First-principles data

With DFT (PBEsol), we obtain for Ni substituting for Ge in Hf5Ge3 (P63/mcm) (1 in 12) a near-Fermi-level density of states (DOS, window half-width ≈ 0.4 eV) of 0.558 states/eV per atom. Calculations on Sn_Ta (site 1 of 2) in Zr2Ta2MoC5 (Cm, #8) (1 of 6 replaced) with DFT (PBEsol) yield a near-Fermi-level density of states (DOS, window half-width ≈ 0.4 eV) of 0.323 states/eV per atom. With r2SCAN+SOC, we obtain for In_Mg in Mg2Sc2Au3Zn (P-4m2, #115) (1 of 8 replaced) a near-Fermi-level density of states (DOS, window half-width ≈ 0.4 eV) of 0.440 states/eV per atom. Calculations on WVO4 (P-42_1m, #113) with DFT (r2SCAN) yield a near-Fermi-level density of states (DOS, window half-width ≈ 0.4 eV) of 0.390 states/eV per atom. Calculations on Ba3Hg10In (C2/m, #12) with DFT (r2SCAN) yield a near-Fermi-level density of states (DOS, window half-width ≈ 0.4 eV) of 0.485 states/eV per atom. Calculations on V_Rh^0 in Y2HfRh2 (P4/mbm, #127) (30-site supercell) with AM05 yield a near-Fermi-level density of states (DOS, window half-width ≈ 0.4 eV) of 0.821 states/eV per atom. Calculations on a neutral Al-on-Ga antisite (9-fold site) in Sc4Ga5Al (P4/m) (30-atom cell) with DFT (r2SCAN) yield a near-Fermi-level density of states (DOS, window half-width ≈ 0.4 eV) of 0.439 states/eV per atom. With rev-vdW-DF2, we obtain for Sc6AsP2Sb3 (C2/m, #12) a near-Fermi-level density of states (DOS, window half-width ≈ 0.4 eV) of 0.266 states/eV per atom and a mixing enthalpy with respect to R-3m Sc2AsSb and R-3m Sc2PSb of 2.258 meV atom⁻¹.